[VF2(OH)(H2O)3]⁺(aq), six-coordinate octahedral, total spin 1/2
functional: B3LYP-D4/C-PCM with no outer waters
shortest bonded V–F distance: 1.794 angstrom
longest V–F bond: 1.800 angstrom
length of the V–O(H) bond: 1.732 angstrom
r_min(V–O_water): 2.028 angstrom
maximum V–O(water) bond length: 2.140 angstrom